We ran r2SCAN+rVV10 on the reaction [C6H6N]* + Hf(NMe2)4 → NMe2* + [C6H6N]Hf(NMe2)3 (Hf(NMe2)4 = tetrakis(dimethylamido)hafnium) at a full inhibitor layer of aniline (bound by aniline + OH* → C6H6N* + H2O; 4.3 per nm²), less one molecule per cell, on a-InGaZnO4 slab with 6.9 surface OH per nm² (supercell area of 1.16 nm²) (remark: may be too low, as electrons probably enter the slab's coarsely sampled conduction band; one patch of a glass that a learned potential made; the slab has a lower form) and found that its net Bader charge of the reacting Zn atom at the TS is 1.26 e and its net Bader charge of the reacting Hf atom at the TS is 2.52 e.